Crystal  Symmetry  Case  Theory  Density of states within about 0.2 eV of the Fermi level [states/eV per atom]
MgAl₄  C2/m  (001) slab, 12.5 Å thick layer  PBEsol  0.407